Computed values

selenium at the Σ9 (114)[1-10] symmetric tilt grain boundary in bcc molybdenum, areal solute density 1/0.84 nm⁻² | r²SCAN (remark: this method missed its lab check) | minimum segregation energy over all sites, relative to a substitutional site in bulk Mo (negative if bound): -1.84 eV
Ir(CH₂CH)(C₂H₄)(ads) → Ir(CH₂CH)(ads) + C₂H₄(ads) on Ir(100) | optB88-vdW//rev-vdW-DF2 (remark: the same calculation in rev-vdW-DF2 missed its lab check; the saddle is mainly another motion than the bond's breaking) | forward barrier E_a,fwd, referenced to the adsorbed reactant: 0.81 eV
reaction 11/5 Ti5Si3(s) + SiH2I2(g) → 19/10 Ti5Si4(s) + TiH2(s) + 1/2 TiI4(g) | rev-vdW-DF2 (remark: this method missed its lab check, putting depositions too far uphill) | ΔE_rxn (electronic): -2.71 eV | reaction free energy at 200 °C with each gas at 1 bar: -2.10 eV | reaction free energy at 300 °C with each gas at 1 bar: -1.98 eV | reaction free energy at 400 °C with each gas at 1 bar: -1.86 eV
reaction 5 MoH2Cp2(g) + Si3H8(g) → Mo5Si3(s) + 10 CpH(g) + 4 H2(g) | rev-vdW-DF2 (remark: this method missed its lab check, putting depositions too far uphill) | ΔE_rxn (electronic): -2.77 eV | reaction free energy at 200 °C with each gas at 1 bar: -8.19 eV | reaction free energy at 300 °C with each gas at 1 bar: -9.36 eV | reaction free energy at 400 °C with each gas at 1 bar: -10.50 eV
monoclinic HfO₂, space group P21/c, with Y on 9.38% and V on 9.38% of cation sites, fully relaxed Hf₂₆Y₃V₃O₆₄ supercell, one special quasi-random structure | HSE06 | tr(ε^S)/3 (static, relative): 20.9 | smallest principal component of the clamped static dielectric tensor: 16.1 | intermediate principal value of the clamped static dielectric tensor: 21.7 | maximum principal static dielectric constant, strain-clamped: 24.9
alpha-cristobalite SiO₂ (101) surface carrying 4.9 × 10¹⁴ single silanols/cm², band of the O-H stretch of OH bonded to Hf (the 2nd highest in wavenumber of 3 such; one mode per cell) at the reacting site before the step Hf-O-H* + ZnEt2 → Hf-O-ZnEt* + C2H6 (earlier: HfCl4 binds at O-H and loses Cl as HCl, then H2O replaces the grafted group's Cl with OH, releasing HCl (three times)), 1.6 nm² surface cell | PBEsol (remark: not checked against measurements) | surface-normal component of the infrared intensity per cell: 0.9 km/mol
monoclinic HfO₂, (Ti_Hf + Zr_Hf) complex, charge -1, spin 1/2, about C1 symmetry, nucleus: Ti with 7 O at 2.03 to 2.32 Å, part of the defect and with the most spin | PBEsol on HSE06 geometries | atomic spin population (Voronoi partitioning): 0.816 electrons
amorphous In-Ga-Zn-O (In:Ga:Zn = 4:2:3), O atom (neighbours Ga at 1.93 Å (which has 3 O), Zn at 2.06 Å (5 O), In at 2.11 Å (6 O), In at 2.30 Å (6 O); 3.07 Å from the defect) at an O vacancy (charge 0; the missing O was bonded to 1 In, 1 Ga and 1 Zn; nearest metals Ga at 1.7 Å, Zn at 1.9 Å, In at 2.4 Å, Zn at 3.0 Å and Zn at 3.5 Å), 1 eV broadening applied, energy calibrant: measured ZnO peak | LAK with a full core hole on r²SCAN geometries (remark: not checked against measurements; a learned potential made the glass) | X-ray absorption cross-section σ at O K-edge peak 1 of 2: 1.00 Mb | O K-edge absorption cross section at the 2nd of 2 peaks: 0.88 Mb
Zn₂SnO₄ (P₄₁₂₂) with 6.25% of the Zn sites occupied by Ti (1.5×10²¹ cm⁻³), neutral dopant in a periodic supercell, site coordinated by 6 O, undoped r2SCAN lattice parameters, site symmetry 2, without SOC | r²SCAN (remark: not checked against measurements; the Fermi level is uncertain) | Fermi level relative to the conduction band minimum: 1.351 eV
complexation equilibrium [Pd(C₂H₄NO₂)(H₂O)₂]⁺ + C₂H₄NO₂⁻ ⇄ [Pd(C₂H₄NO₂)₂] + 2 H₂O in water, ligand, in any protonation state: glycinate | LC-ωPBE-D3(BJ)/SMD//B3LYP-D4 with no outer waters (remark: the same calculation in ωB97M-V/SMD missed its lab check; the method's mean absolute error on like measurements is 10.4 log units; a structure keeps a stray imaginary mode) | log K for binding at 25 °C: 22.1
near-interface hydrogen interstitial in a-SiO₂/ML-MoS₂, monolayer MoS₂, 0.4 Å from interface 1, O CN = 1 at q = +1, S CN = 1 at q = -1 | HSE06+D3(BJ) (remark: one site in one model; its depth differs with its charge) | M_tot (spin) for charge state +1: 0.00 Bohr magnetons | shortest bond length of the H atom, to O, charge state +1: 0.968 Å | IAO charge on the hydrogen atom (q = +1): 0.48 e
adsorbate-free W (110) facet, N atom (bonded to N and O, and to 2 W of the surface) of intact adsorbed N2O, areal coverage of 0.88 per square nanometer | RPBE ΔSCF on r²SCAN+rVV10 geometries (remark: not checked against measurements; at best metastable, as a reacted form is lower) | core-level N 1s binding-energy shift (relative to N bonded to N and O in gaseous N2O, after adding the adsorbate-free surface's work function): -7.59 eV
clean InAs (110), reaction H2S(g) → SH* + H* (dissociative adsorption; SH goes to the In atom and H to the As atom) at two bonded surface atoms (bare In and bare As), 1.57 nm² supercell | r²SCAN+rVV10 (remark: not checked against measurements) | energy of adsorption before reaction, with negative values for bound states: -0.79 eV | reaction energy ΔE, separated reactants → product: -0.83 eV
amorphous In-Ga-Zn-O (In:Ga:Zn = 5:1:6), O atom (bonded to 3 In; 3.27 Å from the defect) at interstitial H (charge +1; as a hydroxyl; nearest metals Zn at 2.4 Å, Zn at 2.4 Å, In at 2.6 Å, Ga at 2.7 Å and In at 2.9 Å) | HSE06 on r²SCAN geometries (remark: such values missed their lab check; a learned potential made the glass) | ¹⁷O quadrupole coupling constant (C_Q): 5.03 MHz
W/o-Hf₀.₅Zr₀.₅O₂/W stack in short circuit ((001)-oriented Pca2_1 film, (110)-oriented metal), 8 cation planes thick, ordered alloy, bcc W strained to fit the film, single domain, polarization counted from cubic fluorite, with Si in place of all the outermost cations at its top interface, polarized away from the top interface | r²SCAN+rVV10 (remark: not checked against measurements; an interface reacted) | out-of-plane electric field E_z inside the film (negative if antiparallel to P): 0.9 MV/cm
[Rh(NH₃)(H₂O)₅]³⁺ dissolved in water, singlet octahedral complex | ωB97M-V/SMD//B3LYP-D4 with no outer waters | Rh–NH3 Wiberg bond index: 0.54 | lowest Rh–OH2 Wiberg bond index: 0.28 | WBI_max(Rh–OH₂): 0.37
antiparallel bilayer of CdI2-type ZnBr2 on HfSe2 midway between AbC AcB and AbC BaC stacking, registry given bottom first, anions in caps, strained to a shared lattice constant a | rev-vdW-DF2 (remark: not checked against measurements; sensitive to the choice of valence shells) | stacking energy with respect to AbC AcB: 16.83 meV per unit cell | interlayer spacing d (between the facing atomic planes): 3.285 Å
2H-WS₂ [P6₃/mmc, No. 194], (V_W + Hᵢ) complex, 2H polytype, at the measured lattice, charge -1, Cs symmetry, local vibrational mode: the highest of 3, mainly a stretch of S-H | r²SCAN (remark: the ground state's spin is unsure) | harmonic vibrational wavenumber: 2568 cm^-1 | harmonic wavenumber with deuterium substituted for the hydrogen atom of the defect: 1843 cm^-1 | harmonic frequency with ³⁴S substituted for ³²S at a site 1.35 Å from the defect's H: 2566 cm^-1
corundum (Al₂O₃), (Ga_Al + Zr_Al) complex, charge 0, spin 1/2, about C1 symmetry, nucleus: Zr with 6 O at 2.00 to 2.19 Å, part of the defect and with the most spin | r²SCAN on HSE06 geometries (remark: hardly checked against measurements for such a metal; this charge is never the stable one; much of the isotropic part may be the PAW potential's error; the isotropic part is numerically unsure by about 3 MHz; the orbital term is left out, and may be large; the isotropic part lacks core polarization; in a test radical the isotropic part was over 25% off the all-electron value) | isotropic ⁹¹Zr HFCC: 136 MHz
third transition state in the aqueous oxidation of the Si-Ge bond of Si(OH)3-Ge(GeH3)3 (a cluster model of SiGe) by peracetic acid, 3 further explicit waters, etchant at 1 mol/L, multistep oxidation; at this point: Ge-O forms, Si-Ge breaks, O-O breaks and H transfer | ωB97M-V/SMD//B3LYP-D4 | Wiberg bond index (WBI) for the Si-Ge bond to the departing group: 0.67 | IAO atomic charge at the Si centre: 1.63 e | IAO atomic charge on the departing Ge atom: -0.18 e
GaN (gallium nitride), (Fe_Ga + Ge_Ga) complex, charge 0, spin 2, about C1 symmetry, nucleus: Ga with 4 N at 1.92 to 1.96 Å, 3.15 Å from the atom with the most spin, the lower in isotropic coupling's size of 2 such | PBEsol on HSE06 geometries (remark: the isotropic part lacks core polarization) | isotropic hyperfine parameter a(⁶⁹Ga): 14.1 MHz | anisotropic part (A∥ − a_iso)/2 of the ⁶⁹Ga hyperfine interaction: 0.90 MHz
hexagonal La₂O₃, Si_La defect, μ_tot(q = 0) = 1 μB, μ_tot(q = -1) = 0 μB, q = 0 in a metastable atomic configuration | DD-r²SCAN + one-dimensional multiphonon theory with HSE06 coupling (remark: one charge is never the lowest (negative U); depends on where the coupling is taken; such values missed their lab check badly, and real capture can be far faster) | direct MPE electron capture cross section at 300 K (initial charge 0): 2.2e-16 cm²
bare (111)-oriented Al, band of the umbrella of CH3 bonded to N (2 modes per cell) at the reacting site after the step SiMe3(NMe2) → SiMe3* + NMe2*, 1.1 nm² surface cell | PBEsol (remark: not checked against measurements; the product may have lower forms) | surface-normal component of the infrared intensity per cell: 0.1 km/mol
reaction AlH3(N(CH3)3)* → AlH3* + N(CH3)3* on Al-terminated Al3Ta(110) precovered with 17.2 Al per nm², supercell area of 1.4 nm² | RPBE//rev-vdW-DF2 | forward barrier E_a,fwd, referenced to the adsorbed reactant: 0.75 eV | energy of the activated complex relative to the reactant in the gas phase: 0.74 eV | coverage-induced shift of the transition-state energy from its clean-surface value, both relative to the gas phase: 1.04 eV